DFT results

When ordered In0.6Ga0.4As (space group C2) is calculated with r2SCAN+D3(BJ), the formation energy from the elements is -0.39 eV atom⁻¹. We ran PBEsol on La2ScTe2S2 (space group I4/mmm) and found that its near-Fermi-level density of states (DOS, window half-width ≈ 0.2 eV) is 0.603 states/eV per atom. We ran r2SCAN+rVV10 on a sheet of AsSe2 (space group C2/m) (2-layer stack) and found that its cleaving energy is 0.34 J m⁻². When scandium incorporated on the calcium sublattice (Sc_{Ca}) in CaTiSb2 (calcium titanium antimonide) (space group R3m) (1 out of 7) is calculated with r²SCAN, the substitutional energy is 0.52 eV. When cobalt incorporated on the lithium sublattice (Co_{Li}) in Li2CrO2F (space group P-3m1) (1 out of 8) is calculated with r²SCAN (remark: not the ground state), the computed largest Eg near the Fermi energy is 1.255 eV and the computed energy gap between occupied and unoccupied states is 1.255 eV. We ran HSE06 on yttrium incorporated on the indium sublattice (Y_{In}) in In6GaN7 (indium gallium nitride) (space group R-3) (1 out of 12) and found that its substitutional energy is -4.34 eV. When the Cu-Sn compound Cu2Sn3 (space group R-3c) is calculated with r²SCAN, the near-Fermi-level density of states (DOS, window half-width ≈ 0.2 eV) is 0.379 states/eV per atom. When the Nb-V-Ir compound Nb2VIr5 (space group Amm2) is calculated with r²SCAN, the mean interatomic distance between niobium and its 12 nearest neighbouring atoms is 2.769 Å. When a (11-20)-oriented surface of ordered ScTe0.5S0.5 (space group P6_3/mmc) (thickness t = 3.8 Å) is calculated with HISS, the computed bandgap is 0.00 eV. When a (100)-oriented surface of Ba2SrS3 (barium strontium sulfide) (space group Immm) (thickness t = 11.0 Å) is calculated with r2SCAN+D4, the E_vac − E_CBM is 1.80 eV. We ran r²SCAN on a (11-20)-oriented surface of BaRhTeO6 (space group P312) (thickness t = 10.5 Å) and found that its computed minimum direct energy gap is 1.072 eV. When a (10-10)-oriented surface of HfMoSi (hafnium molybdenum silicide) (space group P-62m) (thickness t = 6.1 Å) is calculated with r2SCAN+SOC, the electron work function is 4.11 eV. We ran HSE06 on As substituting for Si (site 2 of 3) in VNi2Si3 (space group R3m) (1 in 12) and found that its substitutional energy is 0.72 eV. As measured, MnAl (P4/mmm) has a = 2.77, c = 3.54 Å (τ, tetragonally distorted CsCl type). When L10 MnAl is calculated with r²SCAN, the unit-cell edge length a is 2.721 Å and the unit-cell edge length c is 3.623 Å. We ran HSE06 on Ti substituting for Cu in delafossite CuInO2 (space group R-3m) (1 in 7) (remark: doubtful: the moment doesn't fit the electron count, so bands are partly filled on this k-mesh) and found that its computed largest Eg near the Fermi energy is 0.914 eV, its computed energy gap between occupied and unoccupied states is 0.000 eV, its total spin moment per cell is 2.75 μ_B and its largest atomic spin magnetic moment is 1.640 μ_B. We ran HISS on nitrogen incorporated on the oxygen sublattice (N_{O}) in Na2CdTiO4 (sodium cadmium titanium oxide) (space group I-4) (1 out of 16) and found that its computed largest Eg near the Fermi energy is 3.402 eV, its computed energy gap between occupied and unoccupied states is 3.402 eV, its total spin moment per cell is 1 μ_B and its largest atomic spin magnetic moment is 0.700 μ_B. We ran HSE06 on the (100) surface of InAl2As3 (space group Pmn21) (6.2 Å film) and found that its computed minimum direct energy gap is 1.351 eV. When ordered SnS0.5SeTe0.5 (space group C2/m) is calculated with HSE06, the computed largest Eg near the Fermi energy is 0.378 eV and the computed energy gap between occupied and unoccupied states is 0.378 eV. When the Pt-Ni compound Pt2Ni (space group I4/mmm) is calculated with HSE06 (remark: doubtful: it includes the strain energy of another functional's geometry), the formation energy from the elements is -0.30 eV atom⁻¹. When a (110)-oriented surface of SrCaSi (strontium calcium silicide) (space group F-43m) (thickness t = 12.9 Å) is calculated with vdW-DF-C09, the E_vac − E_CBM is 2.14 eV. We ran MACE-MPA-0 (machine-learned potential) on neutral interstitial carbon (C_{i}) in Pd3Ni5Ge4 (palladium nickel germanide) (space group Pm) (relative to the pure elements, supercell of 24 atoms) and found that its ΔEf is 2.23 eV. When Eu substituting for La in delafossite LaCuO2 (space group R-3m) (12.5% Eu) is calculated with HISS, the computed energy gap between occupied and unoccupied states is 3.622 eV, the total spin moment per cell is 6 μ_B and the largest atomic spin magnetic moment is 5.968 μ_B. We ran SCAN+rVV10 on K2Au2ZrTe4 (space group C222) and found that its effective mass of electrons is 0.26 m_e. When K substituting for La in LaYIn6 (space group P4/mmm) (1 in 4) is calculated with r2SCAN+SOC, the substitutional energy is 2.43 eV.